As₂Se₃ glass, one N2 molecule by transition-state theory on rev-vdW-DF2 on r²SCAN+rVV10 geometries (remark: not checked against measurements; a learned potential made the glass; uncertain by an order of magnitude or more; a real film may be far more permeable; in some cells one of the path's saddles is unconfirmed, so the barrier may be too low, or a lower path may be missing, or the top is approximate, as no saddle converged, or what the saddle joins is unconfirmed, or the barrier is only a lower bound for its path) => log₁₀[P/(mol m⁻¹ s⁻¹ Pa⁻¹)] for the dilute gas at 25 °C, 5-cell median -27.6, log₁₀[P/(mol m⁻¹ s⁻¹ Pa⁻¹)] for the dilute gas at 200 °C, 5-cell median -22.7, log₁₀[P/(mol m⁻¹ s⁻¹ Pa⁻¹)] for the dilute gas at 400 °C, 5-cell median -20.2
amorphous MgSiO3, one Ne atom, at one cell's bottleneck, in a ring of 2 Mg, 3 Si and 5 O atoms, centred 2.03 Å from the nearest atom of the undisturbed glass, closest contact Ne to O 2.31 Å by transition-state theory on r²SCAN+rVV10 (remark: not checked against measurements; a learned potential made the glass; bonds of the glass change; uncertain by an order of magnitude or more; a real film may be far more permeable) => common logarithm of that cell's permeation coefficient in mol/(m s Pa) for a dilute gas at 25 °C -36.4, common logarithm of that cell's permeation coefficient in mol/(m s Pa) for a dilute gas at 200 °C -28.1, common logarithm of that cell's permeation coefficient in mol/(m s Pa) for a dilute gas at 400 °C -23.9, common logarithm of that cell's permeation coefficient in mol/(m s Pa) for a dilute gas at 900 °C -19.6
Zr₂Al₂O₇ glass, one H2 molecule by transition-state theory on PBE0-D3(BJ) on r²SCAN+rVV10 geometries (remark: not checked against measurements; a learned potential made the glass; for the intact gas, which may also react with the glass; uncertain by an order of magnitude or more; a real film may be far more permeable; in some cells one of the path's saddles is unconfirmed, so the barrier may be too low, or a lower path may be missing, or the gas reacts beyond the saddle, or the gas only turns or shifts at the saddle) => log₁₀[P/(mol m⁻¹ s⁻¹ Pa⁻¹)] for the dilute gas at 25 °C, 5-cell median -50.7, log₁₀[P/(mol m⁻¹ s⁻¹ Pa⁻¹)] for the dilute gas at 200 °C, 5-cell median -37.1, log₁₀[P/(mol m⁻¹ s⁻¹ Pa⁻¹)] for the dilute gas at 400 °C, 5-cell median -30.2
amorphous SiO_x network with stoichiometry x = 1.75 (represented by Si₄₀O₇₀), one triplet O2 molecule by transition-state theory on PBE0-D3(BJ) on r²SCAN+rVV10 geometries (remark: not checked against measurements; the glass is a bond-switching model; the search can miss sites where the gas takes an electron or reacts; uncertain by an order of magnitude or more; a real film may be far more permeable) => log₁₀[P/(mol m⁻¹ s⁻¹ Pa⁻¹)] for the dilute gas at 200 °C, 5-cell median -25.5, log₁₀[P/(mol m⁻¹ s⁻¹ Pa⁻¹)] for the dilute gas at 400 °C, 5-cell median -22.3, log₁₀[P/(mol m⁻¹ s⁻¹ Pa⁻¹)] for the dilute gas at 900 °C, 5-cell median -19.1
TiSi₂O₆ glass, one CO molecule, at one cell's bottleneck, in a ring of 2 Ti, 4 Si and 6 O atoms, centred 1.91 Å from the nearest atom of the undisturbed glass, closest contact O to O 2.55 Å by transition-state theory on r²SCAN+rVV10 (remark: not checked against measurements; a learned potential made the glass; uncertain by an order of magnitude or more; a real film may be far more permeable) => common logarithm of that cell's permeation coefficient in mol/(m s Pa) for a dilute gas at 25 °C -32.3, common logarithm of that cell's permeation coefficient in mol/(m s Pa) for a dilute gas at 200 °C -26.2, common logarithm of that cell's permeation coefficient in mol/(m s Pa) for a dilute gas at 400 °C -23.0, common logarithm of that cell's permeation coefficient in mol/(m s Pa) for a dilute gas at 900 °C -19.7
AlN glass, one Ar atom, at one cell's bottleneck, in a ring of 6 Al and 6 N atoms, centred 1.68 Å from the nearest atom of the undisturbed glass, closest contact Ar to N 2.36 Å by transition-state theory on r²SCAN+rVV10 (remark: not checked against measurements; a learned potential made the glass; bonds of the glass change; a lower path may be missing; uncertain by an order of magnitude or more; a real film may be far more permeable) => common logarithm of that cell's permeation coefficient in mol/(m s Pa) for a dilute gas at 25 °C -141.2, common logarithm of that cell's permeation coefficient in mol/(m s Pa) for a dilute gas at 200 °C -94.4, common logarithm of that cell's permeation coefficient in mol/(m s Pa) for a dilute gas at 400 °C -70.6
GeSe₂ glass, one HF molecule by transition-state theory on PBE0-D3(BJ) on r²SCAN+rVV10 geometries (remark: not checked against measurements; a learned potential made the glass; may hold only below about 10^4 Pa; uncertain by an order of magnitude or more; a real film may be far more permeable; in some cells a lower path may be missing, or what the saddle joins is unconfirmed, or the top is approximate, as no saddle converged) => log₁₀[P/(mol m⁻¹ s⁻¹ Pa⁻¹)] for the dilute gas at 25 °C, 5-cell median -16.0
ZrSiO₄ glass, one Ne atom, at one cell's bottleneck, in a ring of 5 Zr, 4 Si and 9 O atoms, centred 2.06 Å from the nearest atom of the undisturbed glass, closest contact Ne to O 2.34 Å by transition-state theory on r²SCAN+rVV10 (remark: not checked against measurements; a learned potential made the glass; uncertain by an order of magnitude or more; a real film may be far more permeable) => common logarithm of that cell's permeation coefficient in mol/(m s Pa) for a dilute gas at 25 °C -27.3, common logarithm of that cell's permeation coefficient in mol/(m s Pa) for a dilute gas at 200 °C -22.3, common logarithm of that cell's permeation coefficient in mol/(m s Pa) for a dilute gas at 400 °C -19.8, common logarithm of that cell's permeation coefficient in mol/(m s Pa) for a dilute gas at 900 °C -17.2